Computed values

Crystal & Case & Theory & Remark & Adsorption energy per H$_{2}$O relative to the bare film (negative if favorable) [eV] \\
\hline
free-standing (110) slab of tetragonal (P42/nmc) HfO$_{2}$ with 6 cation layers & Miller indices referred to a 3.6 × 3.6 × 5.2 Å cell, 3 H$_{2}$O adsorbed per 26 Å² surface cell on each side & r2SCAN on r2SCAN+rVV10 geometries & the same calculation in r2SCAN+rVV10 missed its lab check; the bare film was held to its symmetry & -1.414 \\